When Y5Co2O12 (space group P1) is calculated with r²SCAN+U, the E_form is -2.93 eV/atom. We ran r2SCAN meta-GGA on CsSmO2 (space group P63/mmc) and found that its E_form is -2.81 eV/atom.